We ran DFT-r2SCAN on the In–Sb complex (In_Si–Sb_Si) in c-silicon (in its lowest form at each charge) and found that its algebraically smallest eigenvalue of Pij, the elastic dipole tensor, in the 0 charge state (positive if the crystal expands) is 12.8 eV, its intermediate principal elastic dipole component, charge 0 (sign convention: positive = expansive) is 14.3 eV and its largest principal value of the elastic dipole tensor in charge state 0 (positive for lattice expansion) is 14.3 eV.